We ran r2SCAN+rVV10 on La₂TeBr₂ (R3̄m) and found that its incompressibility is 25 GPa.

When Ac₂Ag₅Zn₅ (Pmmm) is calculated with DFT (r2SCAN), the incompressibility is 78 GPa.

When Th₃In₂C (P4₁32) is calculated with DFT (r2SCAN), the incompressibility is 86 GPa.

We ran r2SCAN+U on Ba3Fe2TeO9 (P63mc) and found that its incompressibility is 122 GPa.